(101)-oriented Co2 Ge2 Lu1 surface in I4/mmm, #139, terminated by Lu over Co and, on the other side, terminated by Co over Ge
functional: r2SCAN meta-GGA
surface energy γ̄ (mean of top and bottom surfaces): 1.88 J/m2
isotropic part of the mean tensile surface stress: 0.8 N/m

(001)-oriented Ga2 Mg1 Se3 Te1 surface in P1, #1, terminated by a half layer of Te over Se and, on the other side, terminated by a half layer of Te over Ga
functional: r²SCAN+rVV10
surface energy γ̄ (mean of top and bottom surfaces): 0.86 J/m2
isotropic part of the mean tensile surface stress: 0.5 N/m

NdNi4Si in Cmmm, (001) surface, ending in Ni2Si over NdNi2 and, on the other side, ending in NdNi2 over Ni2Si
functional: r2SCAN meta-GGA
surface energy γ̄ (mean of top and bottom surfaces): 2.03 J/m2
isotropic part of the mean tensile surface stress: 2.2 N/m

(0001)-oriented Sb8 Te9 surface in R-3m, #166, terminated by Te over Sb, Te, Sb, Te, Te, Sb, Te, Sb, Te and Sb and, on the other side, terminated by Te over Sb, Te, Sb, Te and Sb
functional: r²SCAN+rVV10
surface energy γ̄ (mean of top and bottom surfaces): 0.17 J/m2
cleavage energy per unit area: 21.0 meV Å⁻²
isotropic part of the mean tensile surface stress: 0.2 N/m

antiperovskite Mn3PdN in Pm-3m, (111) surface, ending in Mn3Pd over N and, on the other side, ending in N over Mn3Pd
functional: r2SCAN meta-GGA
surface energy γ̄ (mean of top and bottom surfaces): 1.72 J/m2
isotropic part of the mean tensile surface stress: 0.6 N/m

(0001)-oriented gallium(II) sulfide surface in R3m, #160, terminated by S over Ga
functional: r²SCAN+rVV10
surface energy γ̄ (mean of top and bottom surfaces): 0.13 J/m2
cleavage energy per unit area: 16.2 meV Å⁻²
isotropic part of the mean tensile surface stress: 0.1 N/m

(011)-oriented P7 Pd9 Zr5 surface in Amm2, #38, terminated by Zr (out of ZrPdP) over Pd and, on the other side, terminated by Zr over PdP (out of ZrPdP) and P
functional: r2SCAN meta-GGA
surface energy γ̄ (mean of top and bottom surfaces): 1.52 J/m2
isotropic part of the mean tensile surface stress: 1.8 N/m

(013)-oriented Ir1 Nb1 S4 surface in Pmn2_1, #31, terminated by S over S, NbS (out of Nb2S), a half layer of S, S, IrS (out of IrS2), Nb, S and Ir2S2 and, on the other side, terminated by S over S (out of IrS2), a half layer of S, Nb (out of Nb2S), S, IrS, NbS and S
functional: r²SCAN+rVV10
surface energy γ̄ (mean of top and bottom surfaces): 0.34 J/m2
isotropic part of the mean tensile surface stress: 0.4 N/m